DFT-HSE06 gives Si2C(110) surface [I41/amd] (6.9-Å-thick slab) (remark: doubtful: it includes the strain energy of another functional's geometry) a surface energy of 2.20 J/m2.

vdW-DF-cx gives B27 TiSi(110) surface (4.7-Å-thick slab) (remark: doubtful: it includes the strain energy of another functional's geometry) a surface energy of 2.19 J/m2.